Computed values

DFT (LDA) predicts that trigonal SrCa2O3 (#164) (at a pressure of 3 GPa) has a lowest optical phonon at the zone centre (negative if imaginary) of 129.7 cm⁻¹, a mean electronic relative permittivity of 3.920, a long-wavelength refractive index (mean over directions) of 1.980 and a birefringence (extraordinary less ordinary index) of 0.002. PET-OMAD-S+D3(BJ) (machine-learned potential) predicts that tetragonal HgGa2Se4 (#111) has a lowest optical phonon at the zone centre (negative if imaginary) of 44.96 cm⁻¹. hybrid DFT (HSE06) gives Ru2Al3 (I4/mmm) (+2% uniaxial strain along [100], other dimensions held) a lowest optical phonon at the zone centre (negative if imaginary) of 143.4 cm⁻¹. r2SCAN+D3(BJ)-ATM predicts that rhombohedral SrScInSnO6 (#146) has a lowest optical phonon at the zone centre (negative if imaginary) of 123.0 cm⁻¹, a mean electronic relative permittivity of 4.039, a long-wavelength refractive index (mean over directions) of 2.010 and a birefringence (extraordinary less ordinary index) of -0.068.